Calculated properties

DFT (r2SCAN) gives Si$_{4.3}$Te$_{29}$O$_{66.7}$ glass (remark: a learned potential made the glass) a static dielectric constant of 20.5.

DFT (r2SCAN) predicts that germanium-arsenic-tellurium-selenium glass (22 at.% Ge, 43 at.% As, 9 at.% Te and 26 at.% Se) (remark: a learned potential made the glass) has a static dielectric constant of 13.9.

r2SCAN+rVV10 gives Ti$_{13.1}$Pb$_{9.3}$Nb$_{6.9}$Ta$_{5.2}$O$_{65.6}$ glass (remark: a learned potential made the glass) a gravimetric density of 6.202 g/cm3, a Young's modulus of 71.7 GPa, an average cation coordination number of 5.82, an average bond length of 2.141 Å and an energy of formation of -2.80 eV per atom.

r2SCAN with HSE06's shift gives Al$_{26.4}$Lu$_{8}$La$_{5.6}$O$_{60}$ glass (remark: a learned potential made the glass) an index of refraction (n) for 633 nm light of 1.788.